First-principles data

Crystal	System	Method	Remark	ΔE<sub>rxn</sub> (separated reactants → separated products) [eV]
Ga dangling bond (back-bonds to two As and one O) near Al<sub>2</sub>O<sub>3</sub> on In<sub>0.5</sub>Ga<sub>0.5</sub>As(001) with a cation-terminated surface	0.5 Å into the In0.5Ga0.5As from interface 1, the upper cation-terminated (001) face of In0.5Ga0.5As against Al2O3, total charge 0, reaction: Ga-H + HCl → Ga-Cl + H2	r²SCAN+rVV10	one path at one site in one model; not checked against measurements	-1.27
Ge dangling bond back-bonded to three Ge atoms near the GeO<sub>2</sub>/Ge(001) interface	1.5 Å into the Ge from interface 2, total charge 0, reaction: Ge• + H2 → Ge-H + H	LC-ωPBE	one path at one site in one model; not checked against measurements	1.41
unsaturated bond on a Ga atom bonded to three N atoms, close to the interface of SiO<sub>2</sub> on the polar faces of GaN	0.7 Å into the GaN from interface 1, the Ga face, (0001), of GaN against SiO2, total charge 0, reaction: Ga-H + HF → Ga-F + H2	DFT-HSE06	one path at one site in one model; an end point may not be fully relaxed; not checked against measurements	-0.58
Si dangling bond back-bonded to three C atoms near the interface of SiO<sub>2</sub> on the polar faces of 4H-SiC (model 3)	0.6 Å into the 4H-SiC from interface 1, the Si face, (0001), of 4H-SiC against SiO2, total charge 0, reaction: Si• + HCl → Si-Cl + H	DFT-r2SCAN	one path at one site in one model; not checked against measurements	0.05
As DB with three Ga back bonds near the HfO<sub>2</sub>/(110) GaAs interface	1.2 Å into the GaAs from interface 2, the lower (110) face of GaAs against HfO2, total charge 0, reaction: As• + H2 → As-H + H	LC-ωPBE	one path at one site in one model; the dangling bond's spin starts on another atom; not checked against measurements	1.37
a Si dangling bond (backed by three Si) near the interface of Al2O3 on Si(001)	0.5 Å into the Si from interface 2, the lower (001) face of Si against Al2O3, total charge 0, reaction: Si• + HF → Si-F + H	r²SCAN+rVV10	one path at one site in one model; an end point may not be fully relaxed; not checked against measurements	0.03
In DB (neighbors: 2 As, 1 O) near the HfO<sub>2</sub>/InAs(001) interface (In-terminated InAs)	0.3 Å into the InAs from interface 1, the upper cation-terminated (001) face of InAs against HfO2, total charge 0, reaction: In• + H2 → In-H + H	r²SCAN+rVV10	one path at one site in one model; an end point may not be fully relaxed; not checked against measurements	1.98
Si_2O≡Si dangling bond near the Si(001)/HfO<sub>2</sub> interface	0.4 Å into the Si from interface 1, the upper (001) face of Si against HfO2, total charge 0, reaction: Si• + HF → Si-F + H	LC-ωPBE	one path at one site in one model; an end point may not be fully relaxed; not checked against measurements	-0.33